Calculated properties

[MACE-MPA-0+D3(BJ) (machine-learned potential)] MoWS2Te2 [P-6m2], +1.5% biaxial strain in the (0001) plane (remark: without LO-TO splitting): highest optical phonon frequency at Γ = 398 cm⁻¹
[PBE] KBBF (KBe₂BO₃F₂), biaxially strained by -2.25% in the (0001) plane (remark: without LO-TO splitting): highest optical phonon frequency at Γ = 1331 cm⁻¹